{"formula": "Si: silicon with 2 C and 1 Ni added, and 1 Si removed, structure b342d0", "xc": "PBEsol", "E − E_start [eV]": -2.28}